First-principles data

Y3PdNiCuSi3 (P-6), -1.2% biaxial strain in the (0001) plane
functional: HSE
calculated bandgap energy: 0.0 eV

Ag1 F6 Rb2 Tl1 (C2/m, monoclinic), -2% uniaxial strain along [100]
functional: GGA-PBEsol
cell volume per atom: 18 Å^3/atom

Ga1 Hg2 Li1 Se4 (I-4, tetragonal)
functional: PET-OMat-S+D3(BJ) (machine-learned potential)
lowest Γ-point phonon frequency excluding acoustic modes (imaginary reported as negative): 24.97 cm^-1

C4 Hf1 Nb1 Ta1 W1 (Cm, monoclinic)
functional: GGA-PBEsol
calculated bandgap energy: 0.0 eV

C3 Lu1 N6 Y1 (R3, rhombohedral), on the lattice of LuScC3N6
functional: DD-RSH-CAM
calculated bandgap energy: 6.1 eV

Al4 Pd5 Sc1 (P4/mmm, tetragonal)
functional: r²SCAN+SOC
cell volume per atom: 15 Å^3/atom

Ag1 In1 Sn5 (P4/mmm, tetragonal)
functional: GGA-PBEsol
cell volume per atom: 26 Å^3/atom

Se4 Y3 (R-3m, rhombohedral)
functional: optB86b-vdW
calculated bandgap energy: 0.0 eV